At the r2SCAN+rVV10 level, Rh2O3 (R-3c) shows a formation enthalpy of -0.93 eV/atom. Experiment gives Rh2O3 (phase not stated) a formation enthalpy of -91.5 kcal/mol (298 K). At the PBEsol level, tetragonal Co2B (I4/mcm) shows a formation enthalpy of -0.30 eV/atom.